Computed values

1. B–O bond breaking by OH⁻(aq) in the B(OH)2-OSi(OH)3 cluster model of borosilicate glass, no further explicit waters, etchant at 1 mol/L, associative path: ωB97M-V/SMD//B3LYP-D4 (remark: this method missed its lab check; with so few waters the barrier may be far off) gas-phase electronic energy term in the Gibbs free energy barrier ΔG‡ at 25 °C 85.8 kJ/mol, implicit-solvent correction to the activation free energy at 25 °C -31.3 kJ/mol, zero-point correction to the Gibbs free energy barrier at 25 °C -0.2 kJ/mol, thermal enthalpy correction to ΔG‡ (excluding ZPE) at 25 °C -0.4 kJ/mol, entropic contribution (−TΔS‡) to the Gibbs free energy of activation at 25 °C -0.6 kJ/mol
2. aqueous cleavage of the Si-O bond of Si(OH)3-OGe(OH)3 (a cluster model of SiGe's oxide) by HF with H3PO4, associative route in 1 M pre-associated etchant with 3 extra explicit solvent waters: ωB97M-V/SMD//B3LYP-D4 (remark: this method missed its lab check) gas-phase electronic energy term in the Gibbs free energy barrier ΔG‡ at 25 °C -91.7 kJ/mol, implicit-solvent correction to the activation free energy at 25 °C 68.4 kJ/mol, zero-point correction to the Gibbs free energy barrier at 25 °C 14.9 kJ/mol, thermal enthalpy correction to ΔG‡ (excluding ZPE) at 25 °C -8.3 kJ/mol, entropic contribution (−TΔS‡) to the Gibbs free energy of activation at 25 °C 76.3 kJ/mol